Calculated properties

At the r²SCAN level, Ba2CuZnO4 (barium copper zinc oxide) in P4/mmm, tetragonal (remark: without LO-TO splitting) shows a highest zone-center phonon of 772 cm⁻¹.
At the HSE level, the Zr-Al compound Zr2Al in I4/mcm, tetragonal (uniaxial [100] strain of +4.5%) (remark: without LO-TO splitting) shows a highest zone-center phonon of 384 cm⁻¹.